First-principles data

CuPt-ordered Ga2AsSb (space group R3m), S substituting for As, 1 in 7 by GGA-PBE (remark: doubtful) → density of states within about 0.4 eV of the Fermi level 0.117 states/eV per atom
NbWSe4 (space group P-6m2) by SCAN → density of states within about 0.4 eV of the Fermi level 0.376 states/eV per atom
FeCo3B2 (space group Fmm2), Cu substituting for Fe, 1 in 6 by GGA-PBE → density of states within about 0.4 eV of the Fermi level 0.893 states/eV per atom, spin polarisation near the Fermi level -44.91 %, net spin moment of the cell 29.38 μB, largest spin moment on one atom 2.155 μB
ScNaN₂I₂ (space group P4/mbm) by GGA-PBEsol → density of states within about 0.4 eV of the Fermi level 0.371 states/eV per atom
InPd (space group P4/mmm), Hg-on-In substitution (HgIn), under +1% of biaxial strain in the (001) plane, 25% Hg by PBEsol+SOC → density of states within about 0.4 eV of the Fermi level 0.422 states/eV per atom
MoTiN (space group C2/c), S-on-N substitution (SN), 1 in 10 by GGA-PBEsol → density of states within about 0.4 eV of the Fermi level 0.557 states/eV per atom
Bi₂Cs (space group Fd3̄m) by r²SCAN (remark: doubtful) → density of states within about 0.4 eV of the Fermi level 0.428 states/eV per atom
L21 Ru₂AlTi, Mn-on-Ru substitution (MnRu), 1 in 16 by GGA-PBEsol (remark: doubtful: the average over energy may be far from the value at the Fermi level itself, and can even change the other way) → density of states within about 0.4 eV of the Fermi level 0.643 states/eV per atom
TiHf₂CN₂ (space group I4/mmm) by GGA-PBE → density of states within about 0.4 eV of the Fermi level 0.266 states/eV per atom
Sn₂S₃Te (space group P3m1), P-on-Te substitution (PTe), 1 in 4 by LDA → density of states within about 0.4 eV of the Fermi level 0.215 states/eV per atom
Li4Na2HgPb (space group P4/mmm) by r²SCAN → density of states within about 0.4 eV of the Fermi level 0.373 states/eV per atom
Sn₂SiGe₃ (space group P3m1) by optB88-vdW → density of states within about 0.4 eV of the Fermi level 0.080 states/eV per atom
Al₅Ta₃ (space group Pmmm), Zr-on-Ta substitution (ZrTa) (next to 10 Al and 2 Ta), under +1.2% of biaxial strain in the (010) plane, 16.7% Zr by r²SCAN → density of states within about 0.4 eV of the Fermi level 0.421 states/eV per atom
Al₆TaTi (space group Cmmm), neutral antisite Al on the Ti sublattice (AlTi), 32-atom cell by GGA-PBE → density of states within about 0.4 eV of the Fermi level 0.322 states/eV per atom
CoTiGe₂Si₂ (space group R3m) by MS2 → density of states within about 0.4 eV of the Fermi level 0.353 states/eV per atom
HfSeTe (space group P3m1) by vdW-DF → density of states within about 0.4 eV of the Fermi level 0.188 states/eV per atom